Calculated properties

r2SCAN predicts that ScCu5Sn2 (P4/mmm) has a colour parameter L* of 82, a redness (a*) of -2, a CIELAB b* of 4 and a C*_ab of 5.
r2SCAN predicts that GaMg4Sr5 (P4/mmm) has a colour parameter L* of 82, a redness (a*) of -6, a CIELAB b* of 3 and a C*_ab of 7.
r2SCAN predicts that GaRu4Ti5 (P4/mmm) has a colour parameter L* of 81, a redness (a*) of 0.00, a CIELAB b* of -1 and a C*_ab of 1.
r2SCAN predicts that Co3Mo4 (P6/mmm) has a colour parameter L* of 84, a redness (a*) of 1, a CIELAB b* of 4 and a C*_ab of 4.
r2SCAN gives ScTiCo (P-62m) a colour parameter L* of 77, a redness (a*) of 1, a CIELAB b* of -6 and a C*_ab of 6.
r2SCAN gives ordered Hf0.5Ti0.5Ru (Fm-3m) a colour parameter L* of 79, a redness (a*) of 0.00, a CIELAB b* of 1 and a C*_ab of 1.
r2SCAN gives Al2Cu4Ca3 (C2/m) a colour parameter L* of 85, a redness (a*) of -2, a CIELAB b* of 1 and a C*_ab of 3.
r2SCAN gives AlNiTi2 (P4/mmm) a colour parameter L* of 78, a redness (a*) of -2, a CIELAB b* of 1 and a C*_ab of 2.
r2SCAN gives ordered PtGe0.5Si0.5 (P2_1/m) a colour parameter L* of 73, a redness (a*) of 1, a CIELAB b* of -5 and a C*_ab of 5.
r2SCAN gives Pd4BiSb (C2/m) a colour parameter L* of 77, a redness (a*) of 4, a CIELAB b* of -1 and a C*_ab of 4.
r2SCAN predicts that Y5ScS6 (C2/m) has a colour parameter L* of 89, a redness (a*) of -3, a CIELAB b* of 29 and a C*_ab of 29.
r2SCAN predicts that Y3CBi (P4/mbm) has a colour parameter L* of 64, a redness (a*) of 6, a CIELAB b* of 1 and a C*_ab of 6.
r2SCAN predicts that LaSc5In6 (Immm) has a colour parameter L* of 80, a redness (a*) of -1, a CIELAB b* of 0.00 and a C*_ab of 1.
r2SCAN predicts that Pt2RhAl (Fmmm) has a colour parameter L* of 82, a redness (a*) of 0.00, a CIELAB b* of -2 and a C*_ab of 2.
r2SCAN predicts that Pd8P2Te (C2/m) has a colour parameter L* of 76, a redness (a*) of 5, a CIELAB b* of 4 and a C*_ab of 6.
r2SCAN predicts that Ir3RuTh2Si4 (P-4m2) has a colour parameter L* of 73, a redness (a*) of 0.00, a CIELAB b* of -1 and a C*_ab of 1.
r2SCAN gives Al11NbCa (C2/m) a colour parameter L* of 87, a redness (a*) of 0.00, a CIELAB b* of 1 and a C*_ab of 1.
r²SCAN+rVV10 gives AlPt2Ba2 (R-3m) a colour parameter L* of 72, a redness (a*) of 1, a CIELAB b* of -2 and a C*_ab of 2.
r2SCAN predicts that AuCuSc2 (P4/mmm) has a colour parameter L* of 67, a redness (a*) of 11, a CIELAB b* of 12 and a C*_ab of 16.
r2SCAN predicts that Ga4IrSr (Pmma) has a colour parameter L* of 80, a redness (a*) of -2, a CIELAB b* of -1 and a C*_ab of 2.
r2SCAN predicts that CaAuIn (P-6m2) has a colour parameter L* of 80, a redness (a*) of 7, a CIELAB b* of 1 and a C*_ab of 7.
r²SCAN+rVV10 gives GeTeSe (C2/m) a colour parameter L* of 63, a redness (a*) of -1, a CIELAB b* of -2 and a C*_ab of 2.
r²SCAN+rVV10 gives NiSr2P (R3m) a colour parameter L* of 68, a redness (a*) of 8, a CIELAB b* of -2 and a C*_ab of 8.
r2SCAN predicts that V7Al (Cmmm) has a colour parameter L* of 78, a redness (a*) of 3, a CIELAB b* of 0.00 and a C*_ab of 3.